{"compound": "HfSiO4", "space_group": "I41/amd", "system": "Se on O's site", "method": "r2SCAN meta-GGA", "QTAIM charge of the Se atom with the defect in the +6 charge state [e]": 2.05, "QTAIM charge of the Se atom with the defect in the +5 charge state [e]": 1.51, "QTAIM charge of the Se atom with the defect in the +4 charge state [e]": 0.98, "QTAIM charge of the Se atom with the defect in the +1 charge state [e]": -0.68, "QTAIM charge of the Se atom with the defect in the 0 charge state [e]": -1.20, "QTAIM charge of the Se atom with the defect in the -2 charge state [e]": -1.06}
{"compound": "zinc telluride", "system": "selenium dopant on a tellurium site (SeTe)", "method": "r²SCAN+rVV10", "QTAIM charge of the Se atom with the defect in the 0 charge state [e]": -0.83}